MgPtO3 in Cmcm / r2SCAN meta-GGA / E_coh (SOC) 4.61 eV/atom
AuAsO2 in C2 / HSE06 hybrid DFT / calculated lowest direct bandgap 2.33 eV / calculated band-gap energy (incl. SOC) 2.17 eV / calculated smallest same-k valence-to-conduction gap with SOC 2.17 eV
C8H18Cl2Cu2S2 in P21/c / r2SCAN+rVV10 / stiffness matrix element C46 6.3 GPa
Pd3AgAu4 in C2/m / r2SCAN meta-GGA / reflectivity (450 nm) 53 % / reflectivity (550 nm) 58 % / reflectivity (633 nm) 61 % / reflectivity (650 nm) 62 %
La3NSe3 in C2/m / r2SCAN+rVV10 / n-type DOS effective mass 1.8 m_0 / CB effective density of states at 300 K 6.1e+19 per cm³ / energy separation to the next conduction band 0.09 eV / m_h 3.7 m_0 / hole DOS mass m_dh 3.6 m_0 / effective density of states in the valence band at 300 K 1.7e+20 per cm³
LiOsO2F2 in P21/c, Mössbauer signal from 189Os nuclei / r2SCAN meta-GGA / Os isomer shift relative to a ¹⁸⁹Ir source 0.10 mm/s
Mg8In2Ga3 in Cmmm / r2SCAN meta-GGA / interband part of Im ε(ω) at a photon energy of 0.5 eV 79 / interband part of Im ε(ω) at a photon energy of 0.75 eV 33 / interband part of Im ε(ω) at a photon energy of 1 eV 23 / interband part of Im ε(ω) at a photon energy of 1.25 eV 29 / interband part of Im ε(ω) at a photon energy of 1.5 eV 35 / interband part of Im ε(ω) at a photon energy of 2 eV 28
CaLaMgNbO6 in Cm / r2SCAN+SOC / spin-splitting energy ΔE (VB) 1 meV / conduction band spin-splitting energy 0.00 meV
Ta6Nb3Ru in P21/m / r2SCAN meta-GGA / electron occupation of the 5d subshell per tantalum atom 3.9 / occupied Ta 5d band center relative to the Fermi level -1.90 eV / electron occupation of the 4d subshell per niobium atom 4.3 / occupied Nb 4d band center relative to the Fermi level -1.78 eV / electron occupation of the 4d subshell per ruthenium atom 7.3 / occupied Ru 4d band center relative to the Fermi level -2.93 eV
TlBaPaS4 in I4mm / r2SCAN+rVV10 / thallium electric field gradient (V_zz) -15.3 ×10²¹ V/m² / (V_xx − V_yy)/V_zz at the Tl site 0.00 / barium electric field gradient (V_zz) -7.02 ×10²¹ V/m² / (V_xx − V_yy)/V_zz at the Ba site 0.00 / size of the Ba NMR quadrupolar coupling C_Q 40.1 MHz / highest pure quadrupole resonance frequency of barium 20.0 MHz
LaAu2GaAl in P4/nmm / r2SCAN meta-GGA / small-sphere absorption in water over the 400–700 nm range 22 μm²/μm³ / small-sphere absorption in water over the 700–1350 nm range 6.5 μm²/μm³
RbPbPaO5 in C2/c / HSE06 hybrid DFT / calculated lowest direct bandgap 2.93 eV / calculated band-gap energy (incl. SOC) 2.71 eV / calculated smallest same-k valence-to-conduction gap with SOC 2.71 eV
Sc3Zn8Al in R3m / r2SCAN meta-GGA / mean atomic volume 16.2 Å³ per atom
MgTiRh2 in P4/mmm / r2SCAN meta-GGA / Fermi-level DOS projected onto Ti 3d orbitals (per eV per Ti atom) 0.26 / Fermi-level DOS projected onto Rh 4d orbitals (per eV per Rh atom) 0.19
Y2Zn16Ga in R3m / r2SCAN meta-GGA / elastic shear modulus 64.4 GPa / modulus of elasticity in tension 157 GPa / Poisson ratio (ν) 0.22 / mass per unit volume 7.28 g/cm³ / bulk modulus under hydrostatic loading 94.7 GPa / universal elastic anisotropy index 0.02
PbPtTiO6 in P-31c / r2SCAN meta-GGA / formation energy per atom -1.61 eV/atom
Ag6InGa in R-3 / r2SCAN meta-GGA / reflectivity (450 nm) 70 % / reflectivity (550 nm) 74 % / reflectivity (633 nm) 78 % / reflectivity (650 nm) 78 %
Ba2HoNbO6 in Fm-3m / r2SCAN meta-GGA / compression modulus 153 GPa
TiPd4Au in Cmme / r2SCAN meta-GGA / product of resistivity and electron mean free path along the least favourable axis 26.1 ×10⁻¹⁶ Ω m²
Ta6NbW2 in C2/m / r2SCAN meta-GGA / stiffness matrix element C11 321 GPa / stiffness matrix element C12 169 GPa / stiffness matrix element C13 165 GPa / stiffness matrix element C22 321 GPa / stiffness matrix element C23 167 GPa / stiffness matrix element C33 315 GPa
C8H8I2 in P21/c / r2SCAN+SOC / spin-splitting energy ΔE (VB) 0.00 meV / valence-band spin-splitting constant 0.00 eV Å / conduction band spin-splitting energy 0.00 meV / CB spin-splitting coefficient α 0.00 eV Å
MgInTe2 in R-3m / r2SCAN+rVV10 / small-sphere absorption in water over the 400–700 nm range 13 μm²/μm³ / small-sphere absorption in water over the 700–1350 nm range 7.6 μm²/μm³
Cu2AgAu2Zn2 in C2/m / r2SCAN meta-GGA / real permittivity ε′ at 633 nm -17 / absorptive part ε_2 of the complex permittivity for 633 nm light 5.7
Fe2Co3Ir2 in C2/m / r2SCAN meta-GGA / total magnetic moment per atom 1.72 μ_B/atom